Computed values

We ran DFT-PBEsol on trigonal ordered Sn0.25Si0.75C(11-20) surface (P3m1, #156) (6.4 Å slab) and found that its mean distance to the nearest neighbour is 1.847 Å, its distance between the film's outermost nuclei is 5.612 Å and its shortest distance between two atoms is 1.756 Å.
We ran DFT-r2SCAN on hexagonal Br5Mg4P(10-10) surface (P-62m, #189) (20.4 Å slab) and found that its mean distance to the nearest neighbour is 2.547 Å, its distance between the film's outermost nuclei is 18.40 Å and its shortest distance between two atoms is 2.412 Å.
When a 2D slab of ClOV is calculated with DFT-PBE, the work function is 5.3 eV.
When a neutral vacancy on the sulfur sublattice in HP3-S2Si (supercell of 24 atoms, under silicon-rich conditions) is calculated with PW91, the defect formation energy is 1.2 eV.
When a selenium dopant on a sulfur site (site 2 of 6) in trigonal ordered Hg0.5Zn0.5S (P3m1, #156) (substituted fraction x = 1/18) is calculated with DFT-PBE, the calculated gap between filled and empty levels is 0.096 eV.
We ran DFT-PBE on an iron dopant on a nickel site in hexagonal CuNi (P-6m2, #187) (substituted fraction x = 1/18) and found that its net spin moment of the cell is 6.456 μB and its largest spin moment on one atom is 2.856 μB.
We ran PET-OMat-S (machine-learned potential) on CuNiZn2Al8 (P422) and found that its energy of formation is -0.1 eV per atom.
We ran DFT-PBEsol on monoclinic MoSi4Ti(001) surface (P2/c, #13) (11.8 Å slab) and found that its mean distance to the nearest neighbour is 2.469 Å, its distance between the film's outermost nuclei is 10.56 Å and its shortest distance between two atoms is 2.390 Å.
We ran PBE0@PBE on trigonal ordered CdSe0.5Te0.5 (P3m1, #156) and found that its calculated smallest direct gap is 1.661 eV.
We ran WC on orthorhombic AlAu (Pnma, #62) and found that its calculated band gap is 0.0 eV. Experimentally, AlAu (monoclinic B31, P21/m) has a band gap of 0 eV (metallic, no gap).
We ran DFT-PBE on the (110) surface of Lu2Si2O7 (C2/m) (10.6 Å film) and found that its electron affinity is 2.5 eV.
We ran DFT (LDA) on a 2D slab of monoclinic MoS2Se2W (Pm, #6) (2L) (remark: doubtful) and found that its ionization potential is 6.0 eV.
When vacancy-ordered double perovskite Br6Rb2Sn (Fm-3m, #225) is calculated with DFT-PBEsol (remark: doubtful), the mean electronic relative permittivity is 3.646 and the long-wavelength refractive index (mean over directions) is 1.909.
We ran DFT-PBEsol on LiOsO3 (R-3c) and found that its volume is 10 Å³ per atom.
When tetragonal C2Mg(001) surface (I4/mmm, #139) (8.4 Å slab) is calculated with SCAN, the electron affinity is 4.1 eV.
When hexagonal CdS(11-20) surface (P63/mmc, #194) (11.5 Å slab) is calculated with r²SCAN+D3(BJ), the ionization potential is 6.4 eV. Experiment gives CdS (P63mc) an ionisation energy of 7.21 eV.